Computed values

cassiterite (SnO₂), Hg(Sn) center, ground-state structure at each charge state q | hybrid DFT (HSE06) (remark: the supercell may bias an open shell's anisotropy; not checked against measurements) | ΔE_f (q = 0) at a hydrostatic volume change ΔV/V_0 = -1.5%: 86 meV | ΔE_f (q = 0) at a hydrostatic volume change ΔV/V_0 = +1.5%: -86 meV | formation energy at -2% (001) biaxial strain relative to the unstrained crystal, q = 0: 86 meV | formation energy at +2% (001) biaxial strain relative to the unstrained crystal, q = 0: -86 meV | change in defect formation energy at -1% strain under uniaxial stress along [100], charge state 0: 7 meV | change in defect formation energy at +1% strain under uniaxial stress along [100], charge state 0: -11 meV
4H-SiC (space group #186), P(Si)-Be(Si) associate, ground-state structure at each charge state q | hybrid DFT (HSE06) (remark: not checked against measurements) | ΔE_f (q = 0) at a hydrostatic volume change ΔV/V_0 = -1.5%: -69 meV | ΔE_f (q = 0) at a hydrostatic volume change ΔV/V_0 = +1.5%: 61 meV | formation energy at -2% (001) biaxial strain relative to the unstrained crystal, q = 0: -245 meV | formation energy at +2% (001) biaxial strain relative to the unstrained crystal, q = 0: 132 meV | change in defect formation energy at -1% strain under uniaxial stress along [100] for charge state 0, most favorable orientation: -57 meV | change in defect formation energy at +1% strain under uniaxial stress along [100] for charge state 0, most favorable orientation: 20 meV
rhombohedral LaAlO₃, Co(Al) center, ground-state structure at each charge state q | hybrid DFT (HSE06) (remark: rough, as the host's stress is far from linear; the supercell may bias an open shell's anisotropy; a doubtful electronic state; not checked against measurements) | E_f(strained) − E_f(unstrained) for q = -1 at E_F = E_VBM, hydrostatic ΔV/V_0 = -1.5%: 174 meV | E_f(strained) − E_f(unstrained) for q = -1 at E_F = E_VBM, hydrostatic ΔV/V_0 = +1.5%: -170 meV | change in defect formation energy at +2% biaxial strain in the (001) plane for charge state -1, with the Fermi level at the VBM: -500 meV | change in defect formation energy at -1% strain under uniaxial stress along [100], charge state -1, Fermi level at the VBM: -50 meV | change in defect formation energy at +1% strain under uniaxial stress along [100], charge state -1, Fermi level at the VBM: -79 meV
monoclinic HfO₂, Nᵢ-Nb(Hf) associate, ground-state structure at each charge state q | hybrid DFT (HSE06) (remark: not checked against measurements) | ΔE_f (q = 0) at a hydrostatic volume change ΔV/V_0 = -1.5%: 77 meV | ΔE_f (q = 0) at a hydrostatic volume change ΔV/V_0 = +1.5%: -55 meV | formation energy at -2% (001) biaxial strain relative to the unstrained crystal, q = 0: -145 meV | formation energy at +2% (001) biaxial strain relative to the unstrained crystal, q = 0: 154 meV | change in defect formation energy at -1% strain under uniaxial stress along [100], charge state 0: 17 meV | change in defect formation energy at +1% strain under uniaxial stress along [100], charge state 0: -10 meV
monoclinic Ga₂O₃, Si(Ga)-Mg(Ga) associate, ground-state structure at each charge state q | hybrid DFT (HSE06) (remark: not checked against measurements) | ΔE_f (q = 0) at a hydrostatic volume change ΔV/V_0 = -1.5%: -34 meV | ΔE_f (q = 0) at a hydrostatic volume change ΔV/V_0 = +1.5%: 28 meV | formation energy at -2% (001) biaxial strain relative to the unstrained crystal, q = 0: -30 meV | formation energy at +2% (001) biaxial strain relative to the unstrained crystal, q = 0: 7 meV | change in defect formation energy at -1% strain under uniaxial stress along [100], charge state 0: 9 meV | change in defect formation energy at +1% strain under uniaxial stress along [100], charge state 0: -11 meV
CuAu-I ordered InGaAs₂, V(Ga)-Te(As) associate, atomically ordered alloy, global-minimum geometry for each charge state q | hybrid DFT (HSE06) (remark: not checked against measurements) | E_f(strained) − E_f(unstrained) for q = -1 at E_F = E_VBM, hydrostatic ΔV/V_0 = -1.5%: -22 meV | E_f(strained) − E_f(unstrained) for q = -1 at E_F = E_VBM, hydrostatic ΔV/V_0 = +1.5%: 0 meV | change in defect formation energy at -2% biaxial strain in the (001) plane for charge state -1, with the Fermi level at the VBM: -65 meV | change in defect formation energy at +2% biaxial strain in the (001) plane for charge state -1, with the Fermi level at the VBM: -75 meV | ΔE_form (-1% strain, uniaxial stress ∥ [100] of tetragonal cell, q = -1, E_F at VBM, most stable orientation): -55 meV | ΔE_form (+1% strain, uniaxial stress ∥ [100] of tetragonal cell, q = -1, E_F at VBM, most stable orientation): -46 meV
wurtzite AlN (space group P63mc), Ca on Al's site next to interstitial H, in its lowest form at each charge | hybrid DFT (HSE06) (remark: not checked against measurements) | ΔE_f (q = 0) at a hydrostatic volume change ΔV/V_0 = -1.5%: 275 meV | ΔE_f (q = 0) at a hydrostatic volume change ΔV/V_0 = +1.5%: -270 meV | formation energy at -2% (001) biaxial strain relative to the unstrained crystal, q = 0: 602 meV | formation energy at +2% (001) biaxial strain relative to the unstrained crystal, q = 0: -624 meV | change in defect formation energy at -1% strain under uniaxial stress along [100] for charge state 0, most favorable orientation: 107 meV | change in defect formation energy at +1% strain under uniaxial stress along [100] for charge state 0, most favorable orientation: -112 meV
beta-Si3N4 (space group P63/m), Hf on Si's site next to O on N's site, in its lowest form at each charge | hybrid DFT (HSE06) (remark: not checked against measurements) | E_f(strained) − E_f(unstrained) for q = +1 at E_F = E_VBM, hydrostatic ΔV/V_0 = -1.5%: 248 meV | E_f(strained) − E_f(unstrained) for q = +1 at E_F = E_VBM, hydrostatic ΔV/V_0 = +1.5%: -245 meV | change in defect formation energy at -2% biaxial strain in the (001) plane for charge state +1, with the Fermi level at the VBM: 424 meV | change in defect formation energy at +2% biaxial strain in the (001) plane for charge state +1, with the Fermi level at the VBM: -499 meV | ΔE_form (-1% strain, uniaxial stress ∥ [100], q = +1, E_F at VBM, most stable orientation): 0 meV | ΔE_form (+1% strain, uniaxial stress ∥ [100], q = +1, E_F at VBM, most stable orientation): -153 meV
zinc blende GaSb, Cu(Ga) center, ground-state structure at each charge state q | hybrid DFT (HSE06) (remark: not checked against measurements) | E_f(strained) − E_f(unstrained) for q = -2 at E_F = E_VBM, hydrostatic ΔV/V_0 = -1.5%: -38 meV | E_f(strained) − E_f(unstrained) for q = -2 at E_F = E_VBM, hydrostatic ΔV/V_0 = +1.5%: 33 meV | change in defect formation energy at -2% biaxial strain in the (001) plane, most favorable orientation, charge state -2, Fermi level at the VBM: -229 meV | change in defect formation energy at +2% biaxial strain in the (001) plane, most favorable orientation, charge state -2, Fermi level at the VBM: -240 meV | ΔE_form (-1% strain, uniaxial stress ∥ [110], q = -2, E_F at VBM, most stable orientation): -136 meV | ΔE_form (+1% strain, uniaxial stress ∥ [110], q = -2, E_F at VBM, most stable orientation): -56 meV
cubic Y₂O₃ (space group #206), Ge(Y)-F(O) associate, ground-state structure at each charge state q | hybrid DFT (HSE06) (remark: not checked against measurements) | E_f(strained) − E_f(unstrained) for q = +2 at E_F = E_VBM, hydrostatic ΔV/V_0 = -1.5%: -126 meV | E_f(strained) − E_f(unstrained) for q = +2 at E_F = E_VBM, hydrostatic ΔV/V_0 = +1.5%: 107 meV | change in defect formation energy at -2% biaxial strain in the (001) plane, most favorable orientation, charge state +2, Fermi level at the VBM: -161 meV | change in defect formation energy at +2% biaxial strain in the (001) plane, most favorable orientation, charge state +2, Fermi level at the VBM: 179 meV | ΔE_form (-1% strain, uniaxial stress ∥ [110], q = +2, E_F at VBM, most stable orientation): -38 meV | ΔE_form (+1% strain, uniaxial stress ∥ [110], q = +2, E_F at VBM, most stable orientation): 18 meV
diamond-cubic Ge, Ga(Ge)-C(Ge) associate, ground-state structure at each charge state q | hybrid DFT (HSE06) | E_f(strained) − E_f(unstrained) for q = -1 at E_F = E_VBM, hydrostatic ΔV/V_0 = -1.5%: -191 meV | E_f(strained) − E_f(unstrained) for q = -1 at E_F = E_VBM, hydrostatic ΔV/V_0 = +1.5%: 182 meV | change in defect formation energy at -2% biaxial strain in the (001) plane, most favorable orientation, charge state -1, Fermi level at the VBM: -443 meV | change in defect formation energy at +2% biaxial strain in the (001) plane, most favorable orientation, charge state -1, Fermi level at the VBM: 128 meV | ΔE_form (-1% strain, uniaxial stress ∥ [110], q = -1, E_F at VBM, most stable orientation): -151 meV | ΔE_form (+1% strain, uniaxial stress ∥ [110], q = -1, E_F at VBM, most stable orientation): 32 meV
alpha-Al₂O₃, Zn(Al)-Ca(Al) associate, ground-state structure at each charge state q | hybrid DFT (HSE06) (remark: not checked against measurements) | ΔE_f (q = 0) at a hydrostatic volume change ΔV/V_0 = -1.5%: 446 meV | ΔE_f (q = 0) at a hydrostatic volume change ΔV/V_0 = +1.5%: -448 meV | formation energy at -2% (001) biaxial strain relative to the unstrained crystal, q = 0: 959 meV | formation energy at +2% (001) biaxial strain relative to the unstrained crystal, q = 0: -996 meV | change in defect formation energy at -1% strain under uniaxial stress along [100] for charge state 0, most favorable orientation: 120 meV | change in defect formation energy at +1% strain under uniaxial stress along [100] for charge state 0, most favorable orientation: -250 meV